Calculated properties

Q: What does r2SCAN on r2SCAN+rVV10 geometries give for a surface Ni atom (bonded to 4 Si, and to Ga of the adsorbate; 0.1 Å above the adsorbate-free surface's top heavy atom) beside reacted GaEt3 (split into C2H5Ga (on Ni) and 2 × C2H5 (on Si)) on clean NiSi(010) (Pnma setting, b the shortest axis) (θ = 0.89 nm⁻²) (remark: the thin slab distorts; the surface is metastable, as it has a lower form; other products may be lower)?
A: The Bader charge of Ni (ground state) is -0.60 e and the Bader charge of Ni (with the core hole, counting its charge) is -0.21 e.

Q: What does r2SCAN on r2SCAN+rVV10 geometries give for a surface Ni atom (bonded to 6 Al and 4 Ni, and to Br of the adsorbate; 0.2 Å below the adsorbate-free surface's top heavy atom; one of 2 alike) beside adsorbed atomic Br on NiAl(110) (clean surface) (θ = 1.08 nm⁻²)?
A: The Bader charge of Ni (ground state) is -1.41 e and the Bader charge of Ni (with the core hole, counting its charge) is -0.63 e.